Computed values

At the r²SCAN level, grain-boundary S in fcc Cu (Σ9 asymmetric tilt, planes (111)/(-1-15), axis [1-10]) (most stable site, one solute atom per 1.00 nm²) shows a distance between the sulfur solute and its closest copper neighbor of 2.37 Å, a Bader partial charge of the S impurity atom of -0.77 e and a Voronoi polyhedral volume of the S solute atom of 11.8 Å³.